First-principles data

| Formula | Symmetry | Case | Method | Remark | Result |
|---|---|---|---|---|---|
| monoclinic barium bismuthate | C2/m, monoclinic | - | SCAN | doubtful: it includes the strain energy of another functional's geometry | energy of formation -2.00 eV per atom |
| Ru2SiGe | Fm-3m, cubic | 1/1 SL | PET-MAD-S 1.6 (machine-learned potential) | - | bulk modulus 217 GPa |
| MoPdCoNiGe2 | P4mm | 2 + 2 superlattice | DFT-PBEsol | - | volume 13.4 Å³ per atom |
| Ta2Mo3W3 | Pmmn | 2 + 2 superlattice | DFT-r2SCAN | - | volume 16.3 Å³ per atom |